Task: estimate the PBE0-D3(BJ)//ωB97X-D3(BJ) result for the gas-phase ion-pair formation e⁻ + La(tBu)Cl2 → LaCl2⁻ + tBu⁺ + e⁻ (remark: not checked against measurements).
Answer: E<sub>th</sub> (thermochemical, 0 K) 8.02 eV

Q: What does HSE06 give for Fe on the Zn site in ZnO (zinc monoxide) (charge +1, spin 5/2, about C3v symmetry, nucleus: O with 1 Fe at 1.90 Å and 3 Zn at 2.03 Å, 1.9 Å from the atom with the most spin, mean of 4 alike)?
A: The integrated p spin density inside the atomic PAW sphere is 0.139 electrons.

Task: estimate the harmonic transition-state theory on RPBE//rev-vdW-DF2 result for the dissociation step *W(CH<sub>2</sub>)(CH<sub>3</sub>)<sub>5</sub> → *W(CH<sub>3</sub>)<sub>5</sub> + *CH<sub>2</sub> on the (110) facet of W (remark: a lower path, on which other bonds change too, may exist; a reactant or product has no intact minimum).
Answer: log10 of the backward rate constant in site⁻¹ s⁻¹ at 300 °C and unit coverages -1.9

Q: What does HSE06 on r²SCAN+rVV10 geometries give for ZrO<sub>2</sub>:(Y,Nb) in the polar Pca2₁ phase, on 6.25% and 6.25% of cation sites respectively (stress-free, one Zr<sub>28</sub>Y<sub>2</sub>Nb<sub>2</sub>O<sub>64</sub> SQS, homogeneous ferroelectric reversal, oxygen shifting across the cation planes via the Pbcm phase)?
A: The calculated band-gap energy (at the transition state) is 4.76 eV.

Q: What does ωB97M-V/C-PCM//B3LYP-D4 give for the aqueous cleavage of the Si-Ge bond of Si(OSiH3)2(GeH3)-GeH3 (a cluster model of SiGe under its native oxide) by HF (plus 3 explicit H2O, etchant conc. 1 M, proceeding associatively) (remark: this method missed its lab check; ωB97M-V's barriers for Ge and SiGe are far above those from measured etch rates)?
A: The Gibbs free energy of activation ΔG‡ at 25 °C for the greatest climb from the reactants or any previously reached minimum is 85.8 kJ mol⁻¹ and the base-10 logarithm of the per-bond Eyring rate in s⁻¹ at 25 °C and an etchant concentration of 1 mol L⁻¹ is -2.2.

Q: What does LAK give for the yttrium nickel silicide YNiSi (Pnma, #62) (geometry optimized at the r²SCAN level, axis convention b < a < c)?
A: The specific Sharvin conductance, (001) plane is 0.375 ×10¹⁵ S/m², the specific Sharvin conductance, (100) plane is 0.378 ×10¹⁵ S/m², the specific Sharvin conductance, (010) plane is 0.632 ×10¹⁵ S/m², the specific Sharvin conductance, (110) plane is 0.571 ×10¹⁵ S/m², the specific Sharvin conductance, (101) plane is 0.380 ×10¹⁵ S/m² and the specific Sharvin conductance, (011) plane is 0.591 ×10¹⁵ S/m².

Task: estimate the r²SCAN+rVV10 result for one adsorbed osmium atom on the (0001) surface of Os (remark: this method missed its lab check on barriers).
Answer: adatom migration barrier for hopping in the most favorable direction 0.758 eV

Task: estimate the HSE06 on r²SCAN geometries result for an O atom (bonded to 1 In, 2 Ga and 1 Zn at 1.87 to 2.42 Å) in amorphous indium gallium zinc oxide with an atomic ratio of In:Ga:Zn = 1:3:6 (defect-free, melt-quenched sample 4) (remark: such values missed their lab check; a learned potential made the glass).
Answer: nuclear quadrupole coupling constant C_Q of ¹⁷O 2.49 MHz